crystal  space group  case  functional  remark  result
monoclinic ZrO2  P21/c  Sr on Zr's site next to a vacancy of O, charge -2, on the O site with 3 Zr at 2.05 to 2.16 Å, atom: Sr with 6 O at 2.30 to 2.56 Å, part of the defect  HSE06 ΔSCF on r2SCAN geometries  such values missed their lab check, which had only other elements  Sr 3d XPS chemical shift vs. Sr on the Zr site (q = -2) 0.12 eV
the reactant complex of the gas-phase insertion TaH3Cp2 + GeH2 → TaH2(GeH3)Cp2  -  singlet  r2SCAN-D4//ωB97X-D3(BJ)  not checked against measurements  H_rel (298 K, separated reactants as zero) -104.7 kJ mol⁻¹
non-crystalline In–Ga–Zn oxide with [In]:[Ga]:[Zn] = 3:2:1  -  O atom (neighbours Ga at 1.91 Å (which has 5 O), Zn at 1.97 Å (4 O), Ga at 1.98 Å (4 O), In at 2.23 Å (6 O); 2.34 Å from the defect) at an O vacancy (charge 0; the missing O was bonded to 1 In, 2 Ga and 1 Zn; nearest metals In at 1.6 Å, Ga at 1.6 Å, Ga at 2.7 Å, Zn at 3.1 Å and Ga at 3.2 Å)  LAK with a full core hole on r2SCAN geometries  such values missed their lab check; a learned potential made the glass; the structure isn't a minimum in HSE06  O K-edge absorption onset shift relative to the same atom without the defect -0.30 eV; O K-edge XAS spectral centroid relative to that of the same atom in the absence of the defect -0.05 eV
F-transfer step from adsorbed Al(CH3)F to the Pt(111) surface, Al(CH3)F* → Al(CH3)* + F*  -  -  rev-vdW-DF2  -  d(Al–F) at the transition state for the bond being cleaved 3.59 Å; rigid-slab imaginary frequency at the first-order saddle point, given as a positive number 91 cm-1; net charge on the adsorbate at the saddle point (Bader partitioning) 0.85 e; ΔZPE‡ (forward) -0.05 eV
thermally activated ALD of Ir on iridium (211) with an Ir(hexafluoroacetylacetonato)(CO)2 half-cycle followed by the NH3 half-cycle  -  doses: 10 Pa for 2 s then 100 Pa for 10 s, with 5 s purges, hfac: hexafluoroacetylacetonate  a mean-field microkinetic model on rev-vdW-DF2 (worse than guessing on published processes)  this model missed its lab check; every site acts as a step edge in the model; the precursor already loosens a ligand as it lands; the model has no sink for the precursor's carbon, so any that stays limits growth; no growth of Ir, with solid C favoured; that may be false, as this functional puts deposition too far uphill  net Ir gain per ALD cycle at a substrate temperature of 200 °C 0.15 atoms/nm²
HfSiO4  I41/amd  N on O's site, net spin 1 μB at charge +4 and 2 μB at charge +3  DD-r2SCAN  it has rearranged away from the named sites; the same atoms are lower as another defect; one charge is never the lowest (negative U); the spin is unsure; such values missed their lab check  reorganisation energy λ for q = +3, starting at the q = +4 equilibrium geometry 0.56 eV
Hf0.5Zr0.5O2 in the polar orthorhombic Pca2_1 structure with Gd replacing 6.25% and Ti replacing 3.12% of the cations, charge-balanced by vacancies on 1.56% of the O sites  -  zero external stress, one Zr15Hf14Gd2TiO63 SQS supercell, one domain, index 1 for the long axis and 3 for the polar axis, pointing along P relative to fluorite  DFT-r2SCAN  not checked against measurements  elastic modulus C44 80 GPa; elastic modulus C55 68 GPa; elastic modulus C66 111 GPa
amorphous InGaZnO4 with 6.9 OH per nm²  -  band of the Al-O stretch of O bonded to Al, Ga and In (mixed with the In-O stretch of O bonded to Al, Ga and In; the lower in wavenumber of 2 such; one mode per cell) at the reacting site after the step O-H* + O-AlMe2* → (O)2AlMe* + CH4 (earlier: AlMe3 monomer binds at O-H and loses Me as CH4), 1.2 nm² cell  DFT-PBEsol  such values missed their lab check in r2SCAN+rVV10; one small patch, and a learned potential made the glass; another conformer than in r2SCAN+rVV10; the product may have lower forms  harm. freq. 550 cm-1
gas-phase formation of Ru(OH)2F3 and HF from Ru(OH)F4 and H2O by protonolysis  -  -  r2SCAN-D4//ωB97X-D3(BJ)  the same calculation in ωB97M-V missed its lab check on activation energies; the saddle lies below the separated products  activation enthalpy ΔH‡ at 298 K (quartet pathway, relative to isolated reactants) -63.1 kJ mol⁻¹
V2AlC  P63/mmc  In migration by the vacancy mechanism, on Al's site, paired with a vacancy of Al  PBEsol on r2SCAN geometries  the same calculation in r2SCAN missed its lab check  activation energy of diffusion at a fixed vacancy concentration 0.61 eV
thermal atomic layer deposition of Ru on Ru(10-15) from Ru(Me-amd)2(CO)2 and CH3OH, with the metal precursor dosed first  -  doses: 10 Pa for 2 s then 100 Pa for 10 s, with 5 s purges, Me-amd: N,N'-dimethylacetamidinate  a mean-field microkinetic model on optB88-vdW//rev-vdW-DF2 (worse than guessing on published processes)  this model missed its lab check; every site acts as a step edge in the model; the precursor already loosens a ligand as it lands; the model has no sink for the precursor's carbon, so any that stays limits growth; no growth of Ru, with solid C favoured; that may be false, as this functional puts deposition too far uphill; not yet steady  net Ru gain per ALD cycle at a substrate temperature of 400 °C 0.084 atoms/nm²
polar orthorhombic (Pca21) HfO2 with Sc on 9.38% of the cation sites and V on 9.38% of the cation sites  -  stress-free, one quasi-random Hf26Sc3V3O64 cell, uniform polarization reversal through the tetragonal structure  r2SCAN+rVV10  this method missed its lab check; the tetragonal structure is distorted; real films switch at far lower fields  homogeneous-switching coercive field from the path's steepest slope, forward 38.9 MV/cm; intrinsic Ec from the steepest slope of the path (backward) 34.6 MV/cm
IrSi(011) slab with one H atom substituted at the Ir site 0.8 Å below its Si-terminated surface  -  b < a < c, H at the edge of the vacancy, including the vacancy formation energy  BEEF-vdW on rescaled rev-vdW-DF2 geometries  the same calculation in rev-vdW-DF2 missed its lab check on pure metals; metastable, as the impurity lies lower away from the site  defect formation energy of substitutional H at Ir site, referenced to gaseous ½ H2 and elemental solid Ir 1.46 eV; segregation energy ΔE_seg referenced to a like site 3.5 Å beneath the surface (negative values favour this site) -0.43 eV
Ga-Zn-O in the amorphous phase (Ga:Zn at. ratio 1:2)  -  metal with a share of the trapped electrons at interstitial H (charge -1; with two electrons trapped on metals)  HSE06 on r2SCAN geometries  such values missed their lab check; a learned potential made the glass; some sites may ionize in a larger cell; most sites include a lasting rearrangement of the glass; most sites are probably less stable than at charge +1  arithmetic mean of the unsigned ⁶⁷Zn quadrupole couplings C_Q (eQV_zz/h) at 38 such zinc sites 27.1 MHz; ⁶⁷Zn NMR quadrupolar coupling magnitude abs(C_Q), lowest of 38 Zn sites 13.7 MHz; greatest magnitude of C_Q = e²qQ/h for ⁶⁷Zn among 38 sites where the species is Zn 49.1 MHz; ⁶⁷Zn NQCC (C_Q) magnitude scatter (1σ, N = 38 Zn sites) 9.0 MHz; average absolute quadrupolar coupling constant C_Q of Zn-67, 7 sites bonded to 2 O 42.7 MHz; average absolute quadrupolar coupling constant C_Q of Zn-67, 30 sites bonded to 3 O 23.8 MHz
In-Zn-O in the amorphous phase (In:Zn at. ratio 1:2)  -  Zn atom (bonded to 4 O at 1.91 to 2.03 Å), non-defective cell, melt-quench realization 3  HSE06 on r2SCAN geometries  such values missed their lab check; a learned potential made the glass  C_Q (e²qQ/h) of ⁶⁷Zn 20.3 MHz
zinc-blende ZnSe  F-43m  Ge on Zn's site, neutral  PBEsol (partly with r2SCAN force constants) + T-matrix and Boltzmann transport  the same calculation in r2SCAN missed its lab check; from a small supercell, whose images affect the defect strongly  critical defect concentration for a 10% drop in κL at 300 K 3.4e+18 cm⁻³; critical defect concentration for a 50% drop in κL at 300 K 1.4e+20 cm⁻³
hydroxylated w-ZnO(0001) with a bridging OH coverage of 5.6 nm⁻²  -  surface O atom (bonded to Zn, and to Si of the adsorbate; 0.1 Å above the adsorbate-free surface's top heavy atom) beside the adsorbed product of the step O-H* + SiH3(NiPr2) → O-SiH3* + HNiPr2, 0.92 nm⁻² coverage  r2SCAN ΔSCF on r2SCAN+rVV10 geometries  its lab check passed, but had no case like this; the slab has an unscreened polarization field; the product may have lower forms  final-state contribution to the O 1s core-level shift relative to the substrate peak 0.64 eV
one Nb atom on free-standing monolayer 1H-MoSe2 with O in place of one Se of the upper face  -  -  HSE06+rVV10 on r2SCAN+rVV10 geometries  the same calculation in r2SCAN+rVV10 missed its lab check; the highest hop lies on one face, not in the crossing  transition-state energy for penetration relative to the free atom -1.87 eV; energy of the penetration transition state referenced to the adatom on the pristine sheet 0.40 eV
amorphous Si3N4 with 4.3 NH2 and 4.3 NH per nm²  -  etch step (*N)3Si(NH2) + HF(g) → (*N)2SiF(NH2) + *NH (HF breaking the Si-N back bond, with a neighbouring group of the surface as the proton's relay), at the Si that starts bonded to N at 1.72, N at 1.75, N at 1.77 and N at 1.77 Å, whose 1.77 Å bond breaks, 1.16 nm² cell  rev-vdW-DF2//r2SCAN+rVV10  not checked against measurements; one patch of a glass that a learned potential made; one site of one small amorphous model; the surface is metastable, as it has a lower form  adsorption energy of the pre-reaction complex (negative if exothermic) -0.97 eV; ΔE_rxn (separated reactants → product, best site found) -1.09 eV
GaAs(110) with all Ga on-top sites singly occupied by OH and all As on-top sites by H  -  band of the torsion of OH bonded to Ga (the highest in wavenumber of 3 such; one mode per cell) at the reacting site after the step O-H* + MoO2Cl2 → O-MoO2Cl* + HCl, computational cell 1.4 nm² in area  DFT-PBEsol  not checked against measurements; the product may have lower forms; rough, from few k-points  total in-plane IR intensity per cell (both components added) 29 km/mol
interfacial Ta at coincident Cu(001)/TiN(001)  -  solute coverage 1 atom per 0.83 nm², 13:9 coincidence cell, 33.7° rotation, TiN strained 1.5% and 1.5%  DFT-PBEsol  not checked against measurements; an idealized interface, with no sites tried inside the TiN  energy change on moving the solute from a substitutional site in bulk Cu to the most stable segregation site -1.39 eV
reaction Ni(EtCp)* + H* → Ni* + EtCpH* on Ni/Si-terminated NiSi(010) (axes b < a < c)  -  EtCpH: 1-ethylcyclopentadiene  optB88-vdW//rev-vdW-DF2  the same calculation in rev-vdW-DF2 missed its lab check; the surface itself rearranges; only an estimate, as no saddle converged  Ea relative to separately adsorbed reactants 1.87 eV
GaN  P63mc  Y on Ga's site at the threading edge (a-type) dislocation, Burgers vector 1/3⟨11-20⟩, line along [0001], glide plane (1-100), core structure: 5/7 ring, one defect per 10.4 Å of line  HSE06 on r2SCAN geometries  the same calculation in r2SCAN missed its lab check in Si  defect–dislocation interaction energy at defect charge q = 0, with attraction counted as positive 1.82 eV
transition state for the oxidative addition reaction Ru(CH2CHCHCH2)(CO)2 + CH3CH2I → Ru(CH2CHCHCH2)(C2H5)I(CO)2 in the gas phase  -  on the singlet surface  ωB97X-D3(BJ)  -  abs(ν_imag) 451 cm-1; sum of Hirshfeld charges on the atoms of the first reactant -0.01 e
wurtzite-phase Ga0.67Sc0.33N (0001) layer between two grounded Ta-terminated TaC (111) contacts  -  8 cation layers, ordered alloy whose minority cations form zigzag chains, rocksalt TaC pseudomorphic to the film, single ferroelectric domain, abrupt junctions  LDA on r2SCAN+rVV10 geometries  the same calculation in HSE06 missed its lab check  EC − EF at the interface that the polarisation points away from 1.08 eV; EC − EF at the interface that the polarisation points towards 0.32 eV; EF − EV at the interface that the polarisation points away from 1.99 eV; hole barrier height for polarization directed toward the interface 2.74 eV
the gas-phase oxidative addition Ru(C6H6) + CH4 → RuH(C6H6)(CH3)  -  -  transition-state theory with Eckart tunneling on PBE0-D3(BJ)//ωB97X-D3(BJ) (ωB97X-V for some structures)  the same calculation in ωB97M-V missed its lab check on rates; spin-contaminated; a lower saddle may exist; needs a change of spin, so may be far slower; a far lower saddle may exist; may be far slower at low pressure; a path in another spin may be far faster  common logarithm of the limiting high-pressure second-order rate constant in cm³/(molecule·s) at 100 °C via the singlet pathway -14.8; common logarithm of the limiting high-pressure second-order rate constant in cm³/(molecule·s) at 200 °C via the singlet pathway -14.3; common logarithm of the limiting high-pressure second-order rate constant in cm³/(molecule·s) at 300 °C via the singlet pathway -14.0; common logarithm of the limiting high-pressure second-order rate constant in cm³/(molecule·s) at 400 °C via the singlet pathway -13.7
clean Al(110) surface after addition of 2.2 Cl/nm²  -  recoil ejection of Cl from the surface, outward normal impulse on an outermost chlorine atom bound to 1 surface aluminum atom, recoil energy 5.266 eV, one trajectory in a 0.90 nm² simulation cell at 0 K  r2SCAN molecular dynamics  -  potential energy change at 9.96 fs 0.79 eV; potential energy change at 21.62 fs 1.75 eV; potential energy change at 35.15 fs 2.51 eV; potential energy change at 48.12 fs 3.03 eV; potential energy change at 65.86 fs 3.56 eV; potential energy change at 82.27 fs 3.87 eV
initially bare ZrN(100), after adsorbing 19.1 S per nm²  -  0.84 nm² cell  r2SCAN+rVV10  a rebuilt layer, which a real surface needn't reach; the slab may be too thin  q_Zr from Bader analysis before modification, averaged over surface Zr that will bond to 1 added S 1.91 e; post-modification mean Bader charge of surface Zr bound to 1 added S 2.33 e; starting mean length of the surviving Zr–N back bonds at surface Zr to which 1 added S will be bonded 2.298 Å; average backbond length to N after the modification for surface Zr bound to 1 of the added S (intact backbonds only) 2.235 Å
beta-gallium oxide  C2/m  zinc–iron defect pair (Zn_Ga–Fe_Ga), charge +2, spin 3, on the Ga site with 4 O at a mean 1.84 Å and the Ga site with 6 O at a mean 2.00 Å, about C1 symmetry, nucleus: Ga with 4 O at 1.82 to 1.87 Å, 6.59 Å from the atom with the most spin  PBEsol on HSE06 geometries  the ground state is unsure; not a gapped ground state in this method  e²qQ/h for ⁶⁹Ga -22.7 MHz; local spin population from Voronoi analysis -0.003 electrons
Nb4N3  I4/mmm  diffusion of interstitial indium  optB86b-vdW on r2SCAN geometries  not checked against measurements  migration barrier within the (001) plane 3.02 eV; upper bound on the barrier to 3D long-range migration, Em 3.92 eV; solution energy at the highest saddle point, relative to bulk In 10.32 eV
reaction Mo(acac)3(g) + 3 BH3(g) → Mo(s) + 3 BH2OC(CH3)(CHC(CH3)(O))(g) + 3/2 H2(g)  -  acac: acetylacetonate  r2SCAN+rVV10//rev-vdW-DF2  this method missed its lab check, putting depositions too far uphill  ΔEel for the reaction -4.38 eV; ΔrG at 200 °C, pi = 1 bar for every gas -4.48 eV; ΔrG at 300 °C, pi = 1 bar for every gas -4.52 eV; ΔrG at 400 °C, pi = 1 bar for every gas -4.55 eV
Ta(110) with adsorbed SiHCl3 and no other surface species or termination layer  -  not dissociated, surface concentration 0.81E14 cm-2  r2SCAN+rVV10  this method missed its lab check; at best metastable, as a reacted form is lower in r2SCAN+rVV10  E_slab+ads − E_slab − E_ads,free -0.51 eV